| crystal | symmetry | theory | result |
|---|---|---|---|
| YBi15O24 | No. 6 | r2SCAN+rVV10 | calculated density 9.08 g/cm3; ΔE vs. competing phases 37 meV per atom; E_coh 4.25 eV atom⁻¹ |
| WRuPd | No. 166 | PBEsol | calculated density 14.95 g/cm3; ΔE vs. competing phases 80 meV per atom; total density of states (TDOS) at EF 0.65 per eV per atom |
| Pd10AgAu5In2Sn2 | No. 12 | r2SCAN | calculated density 13.15 g/cm3; ΔE vs. competing phases 19 meV per atom; E_coh 4.00 eV atom⁻¹; total density of states (TDOS) at EF 0.18 per eV per atom |
| Rb3MgRh3Sn3O14 | No. 1 | r2SCAN | calculated density 4.92 g/cm3; ΔE vs. competing phases 27 meV per atom; E_coh 4.53 eV atom⁻¹ |
| Mg2ZnO3 | No. 12 | r2SCAN | calculated density 4.75 g/cm3; ΔE vs. competing phases 32 meV per atom; E_coh 4.73 eV atom⁻¹ |
| OsInGaAl | Pmn21 | r2SCAN+rVV10 | calculated density 8.68 g/cm3; ΔE vs. competing phases 82 meV per atom; E_coh 4.75 eV atom⁻¹ |
| Ga3BAs4 | No. 121 | r2SCAN | calculated density 5.36 g/cm3; ΔE vs. competing phases 81 meV per atom; E_coh 3.56 eV atom⁻¹ |
| Zr5In2C3H2 | P3m1 | PBEsol | calculated density 6.84 g/cm3; ΔE vs. competing phases 15 meV per atom; total density of states (TDOS) at EF 0.28 per eV per atom |